We ran r²SCAN on Li₂CePuSe₄ (P2/m) and found that its mean atomic volume is 25 Å3/atom. When La2RhSi (Amm2) is calculated with r²SCAN, the mean atomic volume is 25 Å3/atom. When TbRu₂CP (Cmcm) is calculated with r²SCAN, the mean atomic volume is 15 Å3/atom. When Ba₃Sr₂Ag₂ (C2/m) is calculated with r²SCAN, the mean atomic volume is 46 Å3/atom. We ran r²SCAN on Lu₂ZnO₄ (Fd3̄m) and found that its mean atomic volume is 13 Å3/atom. When BaPd₂SnS₄ (I4̄2m) is calculated with r²SCAN, the mean atomic volume is 23 Å3/atom. When BaSi₆ON₈ (Imm2) is calculated with r²SCAN, the mean atomic volume is 12 Å3/atom. When NbFeSb (F-43m) is calculated with r²SCAN, the mean atomic volume is 17 Å3/atom.